Computed values

We ran r²SCAN+rVV10 on polar orthorhombic ZrO<sub>2</sub> (space group 29) with cation-site Mg at 9.38% and compensating O vacancies on 4.69% of the O sublattice (stress-free, one quasi-random Zr29Mg3O61 cell, uniform polarization reversal through the tetragonal structure) (remark: a more distorted form of the stress-free polar phase is lower) and found that its volume per cation site (at the transition state) is 33.60 Å³ and its calculated band gap (at the transition state) is 4.04 eV.